CH2OH* fragmentation step giving CH2* + OH* on a HfN(100) slab with an Hf/N mixed termination by r²SCAN+rVV10//rev-vdW-DF2 (remark: the same calculation in rev-vdW-DF2 missed its lab check; the program warned about an electronic state) => activation barrier from the adsorbed reactant 0.51 eV